| Compound | Symmetry | Theory | Remark | Result |
|---|---|---|---|---|
| OsSr2H6 | Fm-3m, cubic | hybrid DFT (HSE06) | - | calculated widest gap near the Fermi level 3.679 eV; calculated gap between filled and empty levels 3.679 eV |
| AlFe2Mo | Fm-3m, cubic | DFT (LDA) | not the ground state | density of states within about 0.4 eV of the Fermi level 1.014 states/eV per atom; spin polarisation near the Fermi level 34.21 %; largest spin moment on one atom 0.409 μB |